crystal & space group & system & method & result \\
\hline
monoclinic MgAuAg$_{3}$ & C2/c & substitutional copper impurity at the magnesium site (CuMg), 1 in 6 & PBEsol & density of states within about 0.4 eV of the Fermi level 0.266 states/eV per atom \\
orthorhombic MgCd$_{2}$SSe$_{2}$(010) & Imm2 & 12.6 Å film & PET-MAD-S 1.6 (machine-learned potential) & surface energy 0.37 J/m2 \\